Simulation summary

Within RPBE, S diffusion along the Rh(111)/Ti-terminated TiN(111) coincidence interface (16:13 supercell match, relative rotation 13.9°, with the strain (-0.4% and -0.4%) applied to TiN) (remark: the same calculation in r2SCAN missed its lab check; an idealized interface) is found to have a ΔE_seg (reference: most stable solute site in bulk Rh, negative = segregation favored) of -0.66 eV.
Within RPBE, W at the Σ9 (114)[1-10] symmetric tilt boundary in face-centred cubic Rh (0.82 solutes per nm² of boundary) (remark: the same calculation in r2SCAN missed its lab check) is found to have an impurity segregation energy at its preferred segregation site, relative to its preferred site in bulk rhodium (negative if bound) of -0.14 eV.